Task: estimate the GGA-PBEsol result for sulfur at the coincidence interface joining Ru(0001) to β-Si3N4(0001) (solute coverage 1 atom per 1.58 nm², 25:3 coincidence cell, 30° rotation, Si3N4 strained 2.6% and 2.6%) (remark: not checked against measurements; an idealized interface, with no sites tried inside the Si3N4).
Answer: minimum segregation energy over all sites, relative to a substitutional site in bulk Ru (negative if bound) -2.59 eV

Task: estimate the r²SCAN result for a Ga atom (with a share of the trapped electrons; neighbours O at 1.86, 1.95 and 1.98 Å; nearest metal Ga at 2.45 Å; 1.48 Å from the defect) at an O vacancy (charge 0; the missing O was bonded to 1 In and 2 Ga; nearest metals Ga at 1.4 Å, Ga at 1.5 Å, In at 2.3 Å, In at 3.3 Å and In at 3.7 Å) in melt-quenched amorphous InGaZnO4 (quench rate 270 K/ps) (remark: such values missed their lab check; a learned potential made the glass; includes a lasting rearrangement of the glass).
Answer: ⁷¹Ga quadrupole coupling constant (C_Q) -33.8 MHz and EFG asymmetry parameter η 0.10

Task: estimate the a collision-limit estimate on r²SCAN-D4//PBE0-D3(BJ) result for the gas-phase reaction Ti(MeCp)(NEt2)3 → Ti(MeCp)(NEt2)2 + NEt2 (remark: not checked against measurements).
Answer: upper limit of log10 k∞ (k∞ in s⁻¹) at 200 °C -6.4, upper limit of log10 k∞ (k∞ in s⁻¹) at 300 °C -1.6 and upper limit of log10 k∞ (k∞ in s⁻¹) at 400 °C 1.8

Task: estimate the r²SCAN+rVV10 result for an N atom (in a molecule with no bond to the surface; bonded to 2 C and Si; accepting an H bond from O) of intact adsorbed SiH3(NiPr2) on OH-terminated α-cristobalite SiO2(101) bearing 4.9 single Si–OH groups per square nanometer (adsorbed at an areal density of 0.61/nm²).
Answer: d_N-C 1.49 Å, d_N-Si 1.75 Å, H-to-acceptor distance in the hydrogen bond received from oxygen 1.80 Å and height above the topmost non-hydrogen atom of the adsorbate-free surface 2.2 Å